{"compound": "Cu", "space_group": "Fm-3m", "system": "randomly placed Pd atoms on Cu sites, c = 5.8/100 per lattice site", "method": "PBEsol", "typical Pd–Pd NN distance [Å]": 3.26, "typical shortest Pd–Cu distance for each Pd atom [Å]": 2.54, "typical Cu–Cu NN distance [Å]": 2.50}